Calculated properties

TlRuO3 in Pm-3m, no. 221 by DFT-r2SCAN -> highest magnetic moment on any atom 1.02 μB, μ0M 0.00 T, absolute spin polarisation at the Fermi level 0.0 %, energy of the lowest non-ferromagnetic order relative to the ferromagnetic state -32 meV per magnetic atom
MgV2O3 in Immm, no. 71 by r²SCAN+U -> total magnetic moment per atom 0.0 μ_B/atom
NiTa3S6 in P63/mcm by r²SCANh -> total magnetic moment per atom 0.1 μ_B/atom
WNi2Ir2 in C2/m, no. 12 by DFT-r2SCAN -> formation energy per atom -0.1 eV atom⁻¹